r2SCAN meta-GGA gives K3Li2AlF9 [P-3m1] a total magnetic moment per atom of 0.07 Bohr magnetons per atom. r2SCAN meta-GGA predicts that BaCa<sub>2</sub>MgRh [P4/mmm, No. 123] has a total magnetic moment per atom of 0.14 Bohr magnetons per atom. r2SCAN meta-GGA gives ScMnCo<sub>4</sub> [F-43m, No. 216] a total magnetic moment per atom of 1.65 Bohr magnetons per atom. r2SCAN+U predicts that MnV<sub>5</sub>(PO<sub>4</sub>)<sub>6</sub> [P1, No. 1] has a total magnetic moment per atom of 0.28 Bohr magnetons per atom. r2SCAN meta-GGA gives U2Mn12P7 [P-6] a total magnetic moment per atom of 0.14 Bohr magnetons per atom. r2SCAN+U predicts that Sr<sub>2</sub>NiF<sub>6</sub> [P4<sub>2</sub>/mnm, No. 136] has a total magnetic moment per atom of 0.22 Bohr magnetons per atom. r2SCAN+U+rVV10 predicts that MnSb<sub>2</sub>F<sub>8</sub> [C2/m, No. 12] has a total magnetic moment per atom of 0.00 Bohr magnetons per atom. r2SCAN+U gives CoTiRuO<sub>6</sub> [P-31c, No. 163] a total magnetic moment per atom of 0.11 Bohr magnetons per atom. r2SCAN meta-GGA gives MnCu6Ga [P-6m2] a total magnetic moment per atom of 0.00 Bohr magnetons per atom. r2SCAN+U gives NaLaNiWO<sub>6</sub> [P2<sub>1</sub>/m, No. 11] a total magnetic moment per atom of 0.00 Bohr magnetons per atom. r2SCAN meta-GGA predicts that Co<sub>4</sub>NiRhIr<sub>2</sub> [P4/mmm, No. 123] has a total magnetic moment per atom of 1.47 Bohr magnetons per atom. r2SCAN meta-GGA predicts that Ba<sub>8</sub>IrPt<sub>2</sub>In [P2/m, No. 10] has a total magnetic moment per atom of 0.03 Bohr magnetons per atom.